Mn1 O6 Sb1 Zn2 (P21/m) / r²SCAN+U / Zn 3d electron count per atom (filled states): 9.9 / centre of gravity of the occupied Zn 3d states with respect to the top of the valence band: -5.30 eV / Mn 3d electron count per atom (filled states): 4.9 / centre of gravity of the occupied Mn 3d states with respect to the top of the valence band: -3.72 eV / Sb 5s electron count per atom (filled states): 0.7 / centre of gravity of the occupied Sb 5s states with respect to the top of the valence band: -9.13 eV
Mn5In3O12 (P1) / r²SCAN+U / O 2p electron count per atom (filled states): 5.0 / DOS-weighted average of E − E_F over occupied O 2p states: -4.28 eV
Ga1 Ru5 Sc4 (P4/mmm) / r²SCAN / Sc 3d electron count per atom (filled states): 1.8 / DOS-weighted average of E − E_F over occupied Sc 3d states: -1.84 eV / Ru 4d electron count per atom (filled states): 7.5 / DOS-weighted average of E − E_F over occupied Ru 4d states: -1.74 eV / Ga 4s electron count per atom (filled states): 1.1 / DOS-weighted average of E − E_F over occupied Ga 4s states: -7.03 eV
ScI2 (P63mc) / r²SCAN+rVV10 / Sc 3d electron count per atom (filled states): 1.9 / DOS-weighted average of E − E_F over occupied Sc 3d states: -2.82 eV / I 5p electron count per atom (filled states): 5.3 / DOS-weighted average of E − E_F over occupied I 5p states: -4.92 eV
C10H5ClO3 (P-1) / r²SCAN+rVV10 / Cl 3p electron count per atom (filled states): 5.1 / centre of gravity of the occupied Cl 3p states with respect to the top of the valence band: -3.56 eV
Eu2 Ga1 Zn1 (Fm-3m) / r²SCAN / Eu 5d electron count per atom (filled states): 1.8 / DOS-weighted average of E − E_F over occupied Eu 5d states: -2.19 eV / Eu 4f electron count per atom (filled states): 6.8 / DOS-weighted average of E − E_F over occupied Eu 4f states: -0.50 eV / Zn 3d electron count per atom (filled states): 10 / DOS-weighted average of E − E_F over occupied Zn 3d states: -7.31 eV
Ba1 In3 Y2 (P4/mmm) / r²SCAN / In 5p electron count per atom (filled states): 2.4 / DOS-weighted average of E − E_F over occupied In 5p states: -1.83 eV
Bi2 La1 Li3 S6 (C2/m) / r²SCAN / La 5d electron count per atom (filled states): 1.8 / La 4f electron count per atom (filled states): 0.2 / centre of gravity of the occupied La 4f states with respect to the top of the valence band: -1.50 eV / Bi 6s electron count per atom (filled states): 2.0 / centre of gravity of the occupied Bi 6s states with respect to the top of the valence band: -9.72 eV / Bi 6p electron count per atom (filled states): 2.1
Na2PdSnF8 (P-1) / r²SCAN / Pd 4d electron count per atom (filled states): 8.4 / centre of gravity of the occupied Pd 4d states with respect to the top of the valence band: -1.16 eV / Sn 5s electron count per atom (filled states): 0.5 / centre of gravity of the occupied Sn 5s states with respect to the top of the valence band: -8.27 eV / Sn 5p electron count per atom (filled states): 0.7 / centre of gravity of the occupied Sn 5p states with respect to the top of the valence band: -5.89 eV
Co1 Sc2 Zr1 (Imm2) / r²SCAN / Sc 3d electron count per atom (filled states): 1.9 / DOS-weighted average of E − E_F over occupied Sc 3d states: -1.35 eV / Zr 4d electron count per atom (filled states): 3.3 / DOS-weighted average of E − E_F over occupied Zr 4d states: -1.54 eV / Co 3d electron count per atom (filled states): 7.8 / DOS-weighted average of E − E_F over occupied Co 3d states: -2.15 eV
SrAgIn2 (R3m) / r²SCAN / Ag 4d electron count per atom (filled states): 9.8 / DOS-weighted average of E − E_F over occupied Ag 4d states: -5.25 eV / In 5s electron count per atom (filled states): 1.4 / DOS-weighted average of E − E_F over occupied In 5s states: -5.29 eV / In 5p electron count per atom (filled states): 2.5 / DOS-weighted average of E − E_F over occupied In 5p states: -2.25 eV
Sc2Fe3Ga4 (Fmmm) / r²SCAN / Sc 3d electron count per atom (filled states): 1.9 / DOS-weighted average of E − E_F over occupied Sc 3d states: -1.82 eV / Fe 3d electron count per atom (filled states): 6.8 / DOS-weighted average of E − E_F over occupied Fe 3d states: -2.39 eV / Ga 4s electron count per atom (filled states): 1.2 / DOS-weighted average of E − E_F over occupied Ga 4s states: -6.56 eV
Ag1 Au3 La6 (P21/m) / r²SCAN / La 5d electron count per atom (filled states): 2.3 / DOS-weighted average of E − E_F over occupied La 5d states: -1.67 eV / La 4f electron count per atom (filled states): 0.1 / DOS-weighted average of E − E_F over occupied La 4f states: -1.71 eV / Ag 4d electron count per atom (filled states): 9.7 / DOS-weighted average of E − E_F over occupied Ag 4d states: -5.11 eV
CsNa2AlSb2 (Ibam) / r²SCAN+rVV10 / Cs 5p electron count per atom (filled states): 6.0 / centre of gravity of the occupied Cs 5p states with respect to the top of the valence band: -9.93 eV / Al 3p electron count per atom (filled states): 2.1 / Sb 5s electron count per atom (filled states): 1.6 / centre of gravity of the occupied Sb 5s states with respect to the top of the valence band: -8.38 eV / Sb 5p electron count per atom (filled states): 4.2
Co2 O8 Te3 (C2/c) / r²SCAN+U / Co 3d electron count per atom (filled states): 7.2 / centre of gravity of the occupied Co 3d states with respect to the top of the valence band: -2.40 eV / Te 5s electron count per atom (filled states): 1.4 / centre of gravity of the occupied Te 5s states with respect to the top of the valence band: -8.73 eV / Te 5p electron count per atom (filled states): 1.9 / centre of gravity of the occupied Te 5p states with respect to the top of the valence band: -4.64 eV
Cu2 Sb1 Se3 (C2/m) / r²SCAN+rVV10 / Cu 3d electron count per atom (filled states): 9.7 / DOS-weighted average of E − E_F over occupied Cu 3d states: -2.38 eV / Sb 5s electron count per atom (filled states): 1.9 / DOS-weighted average of E − E_F over occupied Sb 5s states: -8.71 eV / Sb 5p electron count per atom (filled states): 2.5 / Se 4p electron count per atom (filled states): 4.6
In1 La6 Sb2 Te3 (C2/m) / r²SCAN+rVV10 / In 5p electron count per atom (filled states): 2.3 / DOS-weighted average of E − E_F over occupied In 5p states: -0.70 eV / Sb 5s electron count per atom (filled states): 1.5 / DOS-weighted average of E − E_F over occupied Sb 5s states: -9.16 eV / Sb 5p electron count per atom (filled states): 3.7 / DOS-weighted average of E − E_F over occupied Sb 5p states: -2.30 eV
Au1 Pd2 Sb1 (P4/mmm) / r²SCAN / Sb 5p electron count per atom (filled states): 3.1 / DOS-weighted average of E − E_F over occupied Sb 5p states: -4.56 eV
Br6 Cu2 Hg1 K2 (C2/m) / r²SCAN+rVV10 / K 3p electron count per atom (filled states): 6.0 / centre of gravity of the occupied K 3p states with respect to the top of the valence band: -13.62 eV / Cu 3d electron count per atom (filled states): 9.8 / centre of gravity of the occupied Cu 3d states with respect to the top of the valence band: -1.25 eV / Hg 5d electron count per atom (filled states): 10 / centre of gravity of the occupied Hg 5d states with respect to the top of the valence band: -6.85 eV
P3 Pu1 Th2 (Immm) / r²SCAN / Th 6d electron count per atom (filled states): 2.6 / Th 5f electron count per atom (filled states): 0.5 / DOS-weighted average of E − E_F over occupied Th 5f states: -2.16 eV / Pu 6d electron count per atom (filled states): 2.3 / Pu 5f electron count per atom (filled states): 5.4 / DOS-weighted average of E − E_F over occupied Pu 5f states: -1.03 eV
C4H6O3 (P21/c) / r²SCAN+rVV10 / C 2p electron count per atom (filled states): 2.6 / centre of gravity of the occupied C 2p states with respect to the top of the valence band: -4.34 eV / H 1s electron count per atom (filled states): 0.6 / centre of gravity of the occupied H 1s states with respect to the top of the valence band: -5.80 eV / O 2p electron count per atom (filled states): 4.7 / centre of gravity of the occupied O 2p states with respect to the top of the valence band: -3.71 eV
La1 Ni1 Sb3 (Pbcm) / r²SCAN / Sb 5s electron count per atom (filled states): 1.7 / DOS-weighted average of E − E_F over occupied Sb 5s states: -9.41 eV / Sb 5p electron count per atom (filled states): 3.4 / DOS-weighted average of E − E_F over occupied Sb 5p states: -3.03 eV
RaCl2·2H2O (P21/c) / r²SCAN / O 2p electron count per atom (filled states): 5.1 / centre of gravity of the occupied O 2p states with respect to the top of the valence band: -3.72 eV / H 1s electron count per atom (filled states): 0.4 / centre of gravity of the occupied H 1s states with respect to the top of the valence band: -6.45 eV / Cl 3p electron count per atom (filled states): 5.7 / centre of gravity of the occupied Cl 3p states with respect to the top of the valence band: -0.58 eV
Cl3 Eu1 O12 (P63/m) / r²SCAN / Eu 5d electron count per atom (filled states): 1.1 / centre of gravity of the occupied Eu 5d states with respect to the top of the valence band: -5.53 eV / Eu 4f electron count per atom (filled states): 6.2 / centre of gravity of the occupied Eu 4f states with respect to the top of the valence band: -1.10 eV / Cl 3p electron count per atom (filled states): 1.4 / centre of gravity of the occupied Cl 3p states with respect to the top of the valence band: -7.39 eV